| Formula | Space group | Case | Method | Result |
|---|---|---|---|---|
| ordered BiIn<sub>0.5</sub>Ga<sub>0.5</sub>O<sub>3</sub> | #146 | - | DFT-PBE | lattice constant a 5.725 Å; lattice constant c 15.03 Å |
| Ga<sub>2</sub>AlSb<sub>3</sub> | #119 | Zn substituting for Ga (Zn<sub>Ga</sub>), -1% biaxial strain in the (001) plane, 1/10 doping | DFT-PBEsol | lattice constant a 4.300 Å; lattice constant c 18.47 Å; mean distance from the doped site to its 4 nearest neighbours 2.600 Å; change in volume per atom -0.355 % |